w-GaN with 2.08% P on the anion sublattice, stress-free, Ga48PN47 cell, uniform polarization reversal through the layered hexagonal structure by DFT (r2SCAN) (remark: the same calculation in r2SCAN+rVV10 missed its lab check; real films switch at far lower fields) → intrinsic switching field from the maximum slope of the energy path, forward 37.1 MV/cm, homogeneous-switching coercive field from the path's steepest slope, backward 37.2 MV/cm
polar orthorhombic (Pca21) Hf0.5Zr0.5O2 with Mg on 3.12% of the cation sites, compensating vacancies on 1.56% of the O sites and uncompensated vacancies on 1.56% of the O sites, stress-free, one quasi-random Zr16Hf15MgO62 cell, uniform polarization reversal with the polar and spacer layers swapping roles by DFT (r2SCAN) (remark: the same calculation in r2SCAN+rVV10 missed its lab check; real films switch at far lower fields) → intrinsic switching field from the maximum slope of the energy path, forward 10.2 MV/cm, homogeneous-switching coercive field from the path's steepest slope, backward 8.7 MV/cm
polar orthorhombic (Pca21) Hf0.75Zr0.25O2 with Gd on 6.25% of the cation sites and compensating vacancies on 1.56% of the O sites, stress-free, one quasi-random Hf23Zr7Gd2O63 cell, uniform polarization reversal through the tetragonal structure by r2SCAN+rVV10 (remark: this method missed its lab check; the tetragonal structure is distorted; real films switch at far lower fields) → intrinsic switching field from the maximum slope of the energy path, forward 13.8 MV/cm, homogeneous-switching coercive field from the path's steepest slope, backward 9.8 MV/cm
polar Pca2₁ HfO2 with cation-site Sc and anion-site H fractions of 3.12% and 1.56% respectively, stress-free, one quasi-random Hf31ScO63H cell, uniform polarization reversal with oxygen crossing the cation planes, through Pbcm by DFT-PBEsol (remark: the same calculation in r2SCAN+rVV10 missed its lab check; real films switch at far lower fields) → intrinsic switching field from the maximum slope of the energy path, forward 17.5 MV/cm, homogeneous-switching coercive field from the path's steepest slope, backward 17.5 MV/cm
wurtzite-type GaN with calcium substituted on 16.7% and silicon on 16.7% of the cation sites, (0001) film at +2% biaxial strain, one quasi-random Ga32Ca8Si8N48 cell, uniform polarization reversal through the layered hexagonal structure by DFT (r2SCAN) (remark: the same calculation in r2SCAN+rVV10 missed its lab check; real films switch at far lower fields) → intrinsic switching field from the maximum slope of the energy path, forward 36.8 MV/cm, homogeneous-switching coercive field from the path's steepest slope, backward 38.7 MV/cm
polar orthorhombic (Pca21) ZrO2 with uncompensated vacancies on 3.12% of the O sites, (001) film at -2% biaxial strain, Zr32O62 cell, uniform polarization reversal with oxygen crossing the cation planes, through Pbcm by r2SCAN+rVV10 (remark: this method missed its lab check; real films switch at far lower fields) → intrinsic switching field from the maximum slope of the energy path, forward 14.9 MV/cm, homogeneous-switching coercive field from the path's steepest slope, backward 14.7 MV/cm
polar o-phase of ZrO2 (Pca2₁), (101) film at +1% biaxial strain, uniform polarization reversal with oxygen crossing the cation planes, through Pbcm by DFT (r2SCAN) (remark: the same calculation in r2SCAN+rVV10 missed its lab check; real films switch at far lower fields) → intrinsic switching field from the maximum slope of the energy path, forward 15.8 MV/cm, homogeneous-switching coercive field from the path's steepest slope, backward 15.8 MV/cm
wurtzite-type ZnO with lithium substituted on 16.7% and indium on 16.7% of the cation sites, stress-free, one quasi-random Zn32Li8In8O48 cell, uniform polarization reversal through the layered hexagonal structure by DFT (r2SCAN) (remark: the same calculation in r2SCAN+rVV10 missed its lab check; real films switch at far lower fields) → intrinsic switching field from the maximum slope of the energy path, forward 8.4 MV/cm, homogeneous-switching coercive field from the path's steepest slope, backward 7.4 MV/cm
polar orthorhombic (Pca21) Hf0.5Zr0.5O2 with uncompensated vacancies on 1.56% of the O sites, (001) film at 0% biaxial strain, one quasi-random Hf16Zr16O63 cell, uniform polarization reversal with oxygen crossing the cation planes, through Pbcm by r2SCAN+rVV10 (remark: this method missed its lab check; real films switch at far lower fields) → intrinsic switching field from the maximum slope of the energy path, forward 15.3 MV/cm, homogeneous-switching coercive field from the path's steepest slope, backward 15.2 MV/cm
w-ZnO with 2.08% Se on the anion sublattice, stress-free, Zn48O47Se cell, uniform polarization reversal through the layered hexagonal structure by DFT (r2SCAN) (remark: the same calculation in r2SCAN+rVV10 missed its lab check; real films switch at far lower fields) → intrinsic switching field from the maximum slope of the energy path, forward 19.8 MV/cm, homogeneous-switching coercive field from the path's steepest slope, backward 19.9 MV/cm
polar o-phase of Hf0.5Zr0.5O2 (Pca2₁), (011) film at +2% biaxial strain, one quasi-random Hf16Zr16O64 cell, uniform polarization reversal with oxygen crossing the cation planes, through Pbcm by DFT (r2SCAN) (remark: the same calculation in r2SCAN+rVV10 missed its lab check; real films switch at far lower fields) → intrinsic switching field from the maximum slope of the energy path, forward 15.4 MV/cm, homogeneous-switching coercive field from the path's steepest slope, backward 15.6 MV/cm
yttrium-doped wurtzite AlN (25% of cation sites) with dopants filling consecutive basal planes in turn, stress-free, Al36Y12N48 cell, uniform polarization reversal through the layered hexagonal structure by DFT-PBEsol (remark: the same calculation in r2SCAN+rVV10 missed its lab check; real films switch at far lower fields) → intrinsic switching field from the maximum slope of the energy path, forward 31.2 MV/cm, homogeneous-switching coercive field from the path's steepest slope, backward 31.3 MV/cm
polar orthorhombic (Pca21) HfO2 with Y on 6.25% of the cation sites and Nb on 6.25% of the cation sites, (001) film at -2% biaxial strain, one quasi-random Hf28Y2Nb2O64 cell, uniform polarization reversal with the polar and spacer layers swapping roles by DFT (LDA) (remark: the same calculation in r2SCAN+rVV10 missed its lab check; real films switch at far lower fields) → intrinsic switching field from the maximum slope of the energy path, forward 15.8 MV/cm, homogeneous-switching coercive field from the path's steepest slope, backward 17.3 MV/cm
HfO2:Be (Pca2₁, 3.12% cation-site substitution, 1.56% of O sites vacant for charge balance), (111) film at -2% biaxial strain, one quasi-random Hf31BeO63 cell, uniform polarization reversal with oxygen crossing the cation planes, through Pbcm by DFT-PBEsol (remark: the same calculation in r2SCAN+rVV10 missed its lab check; real films switch at far lower fields) → intrinsic switching field from the maximum slope of the energy path, forward 22.4 MV/cm, homogeneous-switching coercive field from the path's steepest slope, backward 17.5 MV/cm
polar orthorhombic (Pca21) Hf0.5Zr0.5O2 with Y on 6.25% of the cation sites and Ta on 6.25% of the cation sites, (001) film at -2% biaxial strain, one quasi-random Hf14Zr14Y2Ta2O64 cell, uniform polarization reversal with oxygen crossing the cation planes, through Pbcm by DFT (r2SCAN) (remark: the same calculation in r2SCAN+rVV10 missed its lab check; real films switch at far lower fields) → intrinsic switching field from the maximum slope of the energy path, forward 19.2 MV/cm, homogeneous-switching coercive field from the path's steepest slope, backward 19.4 MV/cm
HfO2:Sc (Pca2₁, 6.25% cation-site substitution, 1.56% of O sites vacant for charge balance), (111) film at +1% biaxial strain, one quasi-random Hf30Sc2O63 cell, uniform polarization reversal through the tetragonal structure by DFT-PBEsol (remark: the same calculation in r2SCAN+rVV10 missed its lab check; the tetragonal structure is distorted; real films switch at far lower fields) → intrinsic switching field from the maximum slope of the energy path, forward 14.6 MV/cm, homogeneous-switching coercive field from the path's steepest slope, backward 14.0 MV/cm
HfO2:Er (Pca2₁, 6.25% cation-site substitution, 1.56% of O sites vacant for charge balance), (001) film at +2% biaxial strain, one quasi-random Hf30Er2O63 cell, uniform polarization reversal with oxygen crossing the cation planes, through Pbcm by DFT-PBEsol (remark: the same calculation in r2SCAN+rVV10 missed its lab check; real films switch at far lower fields) → intrinsic switching field from the maximum slope of the energy path, forward 17.9 MV/cm, homogeneous-switching coercive field from the path's steepest slope, backward 17.3 MV/cm
polar Pca2₁ ZrO2 with cation-site Al and anion-site Cl fractions of 3.12% and 1.56% respectively, stress-free, one quasi-random Zr31AlO63Cl cell, uniform polarization reversal through the tetragonal structure by DFT-PBEsol (remark: the same calculation in r2SCAN+rVV10 missed its lab check; real films switch at far lower fields) → intrinsic switching field from the maximum slope of the energy path, forward 9.8 MV/cm, homogeneous-switching coercive field from the path's steepest slope, backward 4.5 MV/cm
wurtzite-type AlN with strontium substituted on 8.33% and zirconium on 8.33% of the cation sites, stress-free, one quasi-random Al40Sr4Zr4N48 cell, uniform polarization reversal through the layered hexagonal structure by DFT-PBEsol (remark: the same calculation in r2SCAN+rVV10 missed its lab check; real films switch at far lower fields) → intrinsic switching field from the maximum slope of the energy path, forward 29.8 MV/cm, homogeneous-switching coercive field from the path's steepest slope, backward 24.0 MV/cm
wurtzite-type AlN with strontium substituted on 4.17% and germanium on 4.17% of the cation sites, stress-free, one quasi-random Al44Sr2Ge2N48 cell, uniform polarization reversal through the layered hexagonal structure by DFT-PBEsol (remark: the same calculation in r2SCAN+rVV10 missed its lab check; real films switch at far lower fields) → intrinsic switching field from the maximum slope of the energy path, forward 30.3 MV/cm, homogeneous-switching coercive field from the path's steepest slope, backward 30.9 MV/cm
HfO2:Sc (Pca2₁, 12.5% cation-site substitution, 3.12% of O sites vacant for charge balance), (111) film at 0% biaxial strain, one quasi-random Hf28Sc4O62 cell, uniform polarization reversal with oxygen crossing the cation planes, through Pbcm by DFT-PBEsol (remark: the same calculation in r2SCAN+rVV10 missed its lab check; real films switch at far lower fields) → intrinsic switching field from the maximum slope of the energy path, forward 15.6 MV/cm, homogeneous-switching coercive field from the path's steepest slope, backward 16.0 MV/cm
polar orthorhombic (Pca21) HfO2 with Nd on 6.25% of the cation sites and compensating vacancies on 1.56% of the O sites, (111) film at +2% biaxial strain, one quasi-random Hf30Nd2O63 cell, uniform polarization reversal with oxygen crossing the cation planes, through Pbcm by DFT (LDA) (remark: the same calculation in r2SCAN+rVV10 missed its lab check; real films switch at far lower fields) → intrinsic switching field from the maximum slope of the energy path, forward 20.6 MV/cm, homogeneous-switching coercive field from the path's steepest slope, backward 19.2 MV/cm
wurtzite AlN with Sr on 8.33% of the cation sites and Ti on 8.33% of the cation sites, stress-free, one quasi-random Al40Sr4Ti4N48 cell, uniform polarization reversal through the layered hexagonal structure by DFT (r2SCAN) (remark: the same calculation in r2SCAN+rVV10 missed its lab check; real films switch at far lower fields) → intrinsic switching field from the maximum slope of the energy path, forward 30.2 MV/cm, homogeneous-switching coercive field from the path's steepest slope, backward 29.3 MV/cm
Hf0.5Zr0.5O2:Lu (Pca2₁, 6.25% cation-site substitution, 1.56% of O sites vacant for charge balance), (111) film at +2% biaxial strain, one quasi-random Hf15Zr15Lu2O63 cell, uniform polarization reversal through the tetragonal structure by r2SCAN+rVV10 (remark: this method missed its lab check; real films switch at far lower fields) → intrinsic switching field from the maximum slope of the energy path, forward 7.7 MV/cm, homogeneous-switching coercive field from the path's steepest slope, backward 7.5 MV/cm
polar orthorhombic (Pca21) ZrO2 with Sr on 3.12% of the cation sites and Mo on 3.12% of the cation sites, stress-free, one quasi-random Zr30SrMoO64 cell, uniform polarization reversal with oxygen crossing the cation planes, through Pbcm by DFT (r2SCAN) (remark: the same calculation in r2SCAN+rVV10 missed its lab check; real films switch at far lower fields) → intrinsic switching field from the maximum slope of the energy path, forward 14.8 MV/cm, homogeneous-switching coercive field from the path's steepest slope, backward 14.6 MV/cm
o-HfO2 (Pca2_1) anion-doped with S on 1.56% of the anion sublattice, stress-free, Hf32O63S cell, uniform polarization reversal with the polar and spacer layers swapping roles by DFT (LDA) (remark: the same calculation in r2SCAN+rVV10 missed its lab check; real films switch at far lower fields) → intrinsic switching field from the maximum slope of the energy path, forward 17.7 MV/cm, homogeneous-switching coercive field from the path's steepest slope, backward 16.3 MV/cm
wurtzite ZnS doped with 41.7% Mg on the cation sites, stress-free, one quasi-random Zn28Mg20S48 cell, uniform polarization reversal through the layered hexagonal structure by r2SCAN+rVV10 (remark: this method missed its lab check; real films switch at far lower fields) → intrinsic switching field from the maximum slope of the energy path, forward 28.7 MV/cm, homogeneous-switching coercive field from the path's steepest slope, backward 28.7 MV/cm
polar orthorhombic (Pca21) Hf0.5Zr0.5O2 with Ca on 6.25% of the cation sites and compensating vacancies on 3.12% of the O sites, (001) film at +2% biaxial strain, one quasi-random Hf15Zr15Ca2O62 cell, uniform polarization reversal with the polar and spacer layers swapping roles by DFT (r2SCAN) (remark: the same calculation in r2SCAN+rVV10 missed its lab check; real films switch at far lower fields) → intrinsic switching field from the maximum slope of the energy path, forward 11.6 MV/cm, homogeneous-switching coercive field from the path's steepest slope, backward 12.9 MV/cm
polar orthorhombic (Pca21) ZrO2 with Mg on 3.12% of the cation sites and Nb on 6.25% of the cation sites, stress-free, one quasi-random Zr29Nb2MgO64 cell, uniform polarization reversal through the tetragonal structure by DFT-PBEsol (remark: the same calculation in r2SCAN+rVV10 missed its lab check; real films switch at far lower fields) → intrinsic switching field from the maximum slope of the energy path, forward 9.3 MV/cm, homogeneous-switching coercive field from the path's steepest slope, backward 9.6 MV/cm
Hf0.25Zr0.75O2:Mg (Pca2₁, 6.25% cation-site substitution, 3.12% of O sites vacant for charge balance), stress-free, one quasi-random Zr23Hf7Mg2O62 cell, uniform polarization reversal with the polar and spacer layers swapping roles by DFT (r2SCAN) (remark: the same calculation in r2SCAN+rVV10 missed its lab check; real films switch at far lower fields) → intrinsic switching field from the maximum slope of the energy path, forward 8.3 MV/cm, homogeneous-switching coercive field from the path's steepest slope, backward 4.0 MV/cm